an isolated pair of neutral Sn and Lu atoms, lowest electronic state found, positive if the Lu end is positive | scalar-relativistic r²SCAN | dipole at 0.9 Å internuclear separation: 5.03 D | dipole at 1 Å internuclear separation: 4.93 D | dipole at 1.1 Å internuclear separation: 6.72 D | dipole at 1.2 Å internuclear separation: 6.69 D | dipole at 1.3 Å internuclear separation: 3.81 D | dipole at 1.4 Å internuclear separation: 3.67 D
gaseous SnF4(PH3), name: tetrafluoro(phosphine)tin | ωB97M-V without VV10//ωB97X-D3(BJ) | μ_tot: 6.41 D
gaseous AlH2(hmds), hmds: bis(trimethylsilyl)amido | PBE0-D3(BJ) | molecular dipole: 0.84 D | energy of the highest-lying occupied molecular orbital: -7.11 eV | calculated HOMO–LUMO gap: 6.15 eV | E_ZPE: 637.4 kJ/mol | standard molar entropy at 298 K: 555 J/(mol K) | ω of the strongest IR band (harmonic): 955 cm-1
gaseous La(C13H23)3 (C13H23 has SMILES C=C(C=C([CH2-])C(C)(C)C)C(C)(C)C), from the crystal with space group P-1, 2 formula units per primitive cell | rev-vdW-DF2 | total dipole moment μ_tot: 0.04 D | mean r(La–C): 2.887 Å
gaseous Ba(triaz)2, triaz: 1,3-diisopropyltriazenido | PBE0-D3(BJ) | molecular dipole: 4.52 D | energy of the highest-lying occupied molecular orbital: -5.59 eV | calculated HOMO–LUMO gap: 4.59 eV | E_ZPE: 1064.7 kJ/mol | standard molar entropy at 298 K: 710 J/(mol K) | ω of the strongest IR band (harmonic): 1338 cm-1
gaseous TaO(OiPr)3 | PBE0-D3(BJ) | molecular dipole: 0.64 D | energy of the highest-lying occupied molecular orbital: -7.97 eV | calculated HOMO–LUMO gap: 7.73 eV | E_ZPE: 782.4 kJ/mol | standard molar entropy at 298 K: 595 J/(mol K) | ω of the strongest IR band (harmonic): 1164 cm-1
gaseous SnF4(thf), thf: tetrahydrofuran | PBE0-D3(BJ) | molecular dipole: 7.43 D | energy of the highest-lying occupied molecular orbital: -9.23 eV | calculated HOMO–LUMO gap: 7.21 eV | E_ZPE: 335.4 kJ/mol | standard molar entropy at 298 K: 469 J/(mol K) | ω of the strongest IR band (harmonic): 645 cm-1
gaseous Rh(C11H18P)(CO) (C11H18P has SMILES CCP(CC)CCc1cc[cH-]c1), from the crystal with space group Pna21, 4 formula units per primitive cell | rev-vdW-DF2 | total dipole moment μ_tot: 4.71 D | mean r(Rh–C): 2.212 Å | mean r(Rh–P): 2.210 Å
gaseous In(NEtMe)3 | PBE0-D3(BJ) | molecular dipole: 0.89 D | energy of the highest-lying occupied molecular orbital: -5.50 eV | calculated HOMO–LUMO gap: 4.99 eV | E_ZPE: 863.5 kJ/mol | standard molar entropy at 298 K: 602 J/(mol K) | ω of the strongest IR band (harmonic): 2949 cm-1
gaseous Pd(allyl)2, name: bis(allyl)palladium | ωB97M-V without VV10//ωB97X-D3(BJ) | μ_tot: 0.00 D
gaseous ScCl2(hmds), hmds: bis(trimethylsilyl)amido | PBE0-D3(BJ) | molecular dipole: 4.19 D | energy of the highest-lying occupied molecular orbital: -7.42 eV | calculated HOMO–LUMO gap: 6.08 eV | E_ZPE: 604.7 kJ/mol | standard molar entropy at 298 K: 617 J/(mol K) | ω of the strongest IR band (harmonic): 1112 cm-1
gaseous AuMe3(PF3) | PBE0-D3(BJ) | molecular dipole: 0.93 D | energy of the highest-lying occupied molecular orbital: -6.89 eV | calculated HOMO–LUMO gap: 5.63 eV | E_ZPE: 315.1 kJ/mol | standard molar entropy at 298 K: 485 J/(mol K) | ω of the strongest IR band (harmonic): 908 cm-1